compound & space group & system & theory & remark & result & observed \\
\hline
SrGaN (strontium gallium nitride) & P4/nmm & -3% uniaxial strain along [100] & mBEEF & - & density of states within about 0.2 eV of the Fermi level 0.169 states/eV per atom; energy relative to the unstrained cell 3.748 meV/atom; uniaxial stress, positive in tension -2.218 GPa & - \\
BaPtZn intermetallic & P6$_{3}$/mmc & - & OFR2 & - & density of states within about 0.2 eV of the Fermi level 0.433 states/eV per atom & - \\
Ru$_{2}$Al$_{3}$ intermetallic & I4/mmm & - & MS2 & - & density of states within about 0.2 eV of the Fermi level 0.239 states/eV per atom & - \\
Mo$_{2}$SiGe$_{3}$ & Cm & - & DFT (PBEsol) & doubtful: the average over energy may be far from the value at the Fermi level itself, and can even change the other way & density of states within about 0.2 eV of the Fermi level 0.175 states/eV per atom & - \\
GeSi$_{3}$ & R$\bar{3}$ & +1% biaxial strain in the (0001) plane & DFT (r2SCAN) & doubtful: the average over energy may be far from the value at the Fermi level itself, and can even change the other way & density of states within about 0.2 eV of the Fermi level 0.067 states/eV per atom & - \\
NbTiCSi & Pmm2 & - & r2SCAN+SOC & - & density of states within about 0.2 eV of the Fermi level 0.557 states/eV per atom & - \\
Sc$_{2}$TiGa intermetallic & P4/mmm & - & DFT (r2SCAN) & - & density of states within about 0.2 eV of the Fermi level 0.923 states/eV per atom; mean Fermi velocity 3.098 10⁵ m/s; Drude plasma energy (mean over directions) 3.813 eV; Drude plasma energy (in the basal plane) 4.305 eV; Drude plasma energy (along c) 2.558 eV; resistivity times mean free path, ρλ (mean over directions) 12.00 10⁻¹⁶ Ω m² & - \\
LaYPtRh intermetallic & Amm2 & - & AM05 & - & density of states within about 0.2 eV of the Fermi level 0.529 states/eV per atom; mean Fermi velocity 4.926 10⁵ m/s & - \\
SnGe$_{3}$ (tin germanide) & R3m & +1% biaxial strain in the (0001) plane, other dimensions held & vdW-DF3-opt2 & - & density of states within about 0.2 eV of the Fermi level 0.085 states/eV per atom & - \\
La$_{7}$In intermetallic & Fm$\bar{3}$m & +3% uniaxial strain along [110] & hybrid DFT (HSE06) & - & density of states within about 0.2 eV of the Fermi level 1.131 states/eV per atom; energy relative to the unstrained cell 2.152 meV/atom; uniaxial stress, positive in tension 0.743 GPa & - \\
ε-SnCu$_{3}$ & Pmmn & -0.8% biaxial strain in the (001) plane & LDA (VWN) & - & density of states within about 0.2 eV of the Fermi level 0.265 states/eV per atom & - \\
WPd3 & I4/mmm & +2% uniaxial strain along [110] & HISS & - & density of states within about 0.2 eV of the Fermi level 0.452 states/eV per atom; mean Fermi velocity 5.757 10⁵ m/s; energy relative to the unstrained cell 5.035 meV/atom; uniaxial stress, positive in tension 5.387 GPa & - \\
CaCu$_{4}$Tl intermetallic & F$\bar{4}$3m & - & rSCAN & - & density of states within about 0.2 eV of the Fermi level 0.452 states/eV per atom & - \\
Ag$_{4}$RhCu intermetallic & I422 & on the lattice of Mg4RhCu & DFT (r2SCAN) & - & density of states within about 0.2 eV of the Fermi level 0.392 states/eV per atom & - \\
Zn2ScPd2 & C2/m & - & r2SCAN+SOC & - & density of states within about 0.2 eV of the Fermi level 0.382 states/eV per atom & - \\
GaB$_{2}$As$_{3}$ & P3m1 & on the lattice of GaB2P3 & r2SCAN+D4 & - & density of states within about 0.2 eV of the Fermi level 0.061 states/eV per atom & - \\
MnP-type nickel monosilicide & - & +0.75% uniaxial strain along [010] & SOGGA & - & density of states within about 0.2 eV of the Fermi level 0.247 states/eV per atom; energy relative to the unstrained cell 0.224 meV/atom; uniaxial stress, positive in tension 0.888 GPa & - \\
Fe$_{5}$Ga intermetallic & Cmmm & +1.6% biaxial strain in the (001) plane & r2SCAN+rVV10 & - & density of states within about 0.2 eV of the Fermi level 0.557 states/eV per atom; spin polarisation near the Fermi level -36.23 %; largest spin moment on one atom 2.825 μB & - \\
SrCdIn$_{2}$Ge (strontium cadmium indium germanide) & I4mm & - & r2SCAN+SOC & - & density of states within about 0.2 eV of the Fermi level 0.291 states/eV per atom & - \\
Zr$_{2}$P$_{2}$O & C2/m & -3% biaxial strain in the (100) plane, other dimensions held & DFT (PBEsol) & - & density of states within about 0.2 eV of the Fermi level 0.186 states/eV per atom; energy relative to the unstrained cell 28.25 meV/atom; mean in-plane stress, positive in tension -8.803 GPa & - \\
Ba$_{2}$IrCu intermetallic & R3m & at 2 GPa & hybrid DFT (HSE06) & - & density of states within about 0.2 eV of the Fermi level 0.272 states/eV per atom & - \\
LaPd$_{4}$Zn intermetallic & Cmmm & - & TM & - & density of states within about 0.2 eV of the Fermi level 0.390 states/eV per atom & - \\
PtNO$_{2}$F$_{6}$ & Cmmm & at 4.5 GPa & DFT-LDA & - & density of states within about 0.2 eV of the Fermi level 0.710 states/eV per atom; spin polarisation near the Fermi level -45.69 %; largest spin moment on one atom 0.406 μB & - \\
Fe$_{5}$Al$_{4}$Si (iron aluminum silicide) & P4/mmm & -1.5% biaxial strain in the (110) plane & DFT (PBEsol) & - & density of states within about 0.2 eV of the Fermi level 0.997 states/eV per atom; spin polarisation near the Fermi level -51.84 %; largest spin moment on one atom 0.737 μB; energy relative to the unstrained cell 7.065 meV/atom; mean in-plane stress, positive in tension -6.904 GPa & - \\
HgCu$_{2}$GeS$_{2}$Te$_{2}$ & Fmm2 & -0.8% biaxial strain in the (010) plane & DFT (r2SCAN) & - & density of states within about 0.2 eV of the Fermi level 0.058 states/eV per atom; energy relative to the unstrained cell 1.065 meV/atom; mean in-plane stress, positive in tension -0.900 GPa & - \\
Mg$_{2}$HfZrRh$_{4}$ intermetallic & P4/mmm & - & HSEsol+SOC & - & density of states within about 0.2 eV of the Fermi level 0.162 states/eV per atom & - \\
MnSn$_{2}$ (manganese distannide) & P4/mmm & - & WC & not the ground state & density of states within about 0.2 eV of the Fermi level 0.746 states/eV per atom; mean Fermi velocity 5.082 10⁵ m/s; spin polarisation near the Fermi level -28.19 %; largest spin moment on one atom 3.323 μB & MnSn2 (tetragonal, I4/mcm): ordered moment 2.3 μB (for Mn, neutron diffraction) \\
Pt5Au & P4/mmm & -1.2% biaxial strain in the (001) plane & r2SCAN+SOC & - & density of states within about 0.2 eV of the Fermi level 1.219 states/eV per atom; mean in-plane stress, positive in tension -2.799 GPa & - \\
Cu$_{2}$La$_{2}$GeSi & P4mm & - & vdW-DF2 & - & density of states within about 0.2 eV of the Fermi level 0.524 states/eV per atom & - \\
NbWRhCu intermetallic & Pmm2 & - & r2SCAN+SOC & - & density of states within about 0.2 eV of the Fermi level 0.615 states/eV per atom; mean Fermi velocity 4.341 10⁵ m/s & - \\
TaAu$_{3}$ intermetallic & Pmmn & - & PBEsol+SOC & - & density of states within about 0.2 eV of the Fermi level 0.331 states/eV per atom & - \\
L12 MnPd3 & Pm-3m & - & WC & - & density of states within about 0.2 eV of the Fermi level 1.023 states/eV per atom; mean Fermi velocity 3.168 10⁵ m/s; spin polarisation near the Fermi level -6.36 %; largest spin moment on one atom 3.852 μB & MnPd3 (tetragonal, I4/mmm): ordered moment 4.1 μB (for Mn, 77 K) \\